formula  symmetry  case  method  result
InSb2O4Br  P4/mmm  Se substituting for Br, 1 in 4  r2SCAN meta-GGA  lattice constant a 3.731 Å; lattice constant c 8.916 Å; mean distance from the doped site to its 20 nearest neighbours 3.531 Å; change in volume per atom -2.043 %
KNaZnSe2  -  (001)-cut slab, thickness ≈ 8 Å, indices referred to the ordered cell  DFT (PBEsol)  lattice constant a 8.752 Å; lattice constant b 11.64 Å; mean distance to the nearest neighbour 2.647 Å; height between the outermost atoms 6.486 Å
IrNi3Ge2  Pmc2_1  Ga at the Ge position (next to 4 Ir and 5 Ni), 1-in-8 replacement  r2SCAN meta-GGA  lattice constant a 3.791 Å; lattice constant b 7.232 Å; lattice constant c 5.409 Å; mean distance from the doped site to its 9 nearest neighbours 2.494 Å; change in volume per atom -0.226 %
Ra2CaBi2  Cc  -  r2SCAN meta-GGA  lattice constant a 5.275 Å; lattice constant b 19.71 Å; lattice constant c 9.079 Å